First-principles data

Q: What does r2SCAN+rVV10 give for Bi2KCs3O5 (Cm)?
A: The electron effective mass at 18° from the normal to the bc plane is 1.3 m0, the effective mass of electrons along the crystallographic b axis is 2.2 m0 and the electron mass 18° off the c-axis is 4.3 m0.

Q: What does r2SCAN meta-GGA give for K2DyHoO4 (P2/m)?
A: The electron effective mass along a direction 5° from [10−1] is 0.66 m0 and the effective electron mass m*e (⊥ to that direction) is 0.70 m0.

Task: estimate the r2SCAN+rVV10 result for K3IBr2 (P-3m1).
Answer: me* in the ab plane 0.39 m0 and electron m* (∥ c) 0.37 m0

Task: estimate the r2SCAN+rVV10 result for BeK2Cs2As2 (R-3m).
Answer: me* in the ab plane 0.40 m0 and electron m* (∥ c) 0.30 m0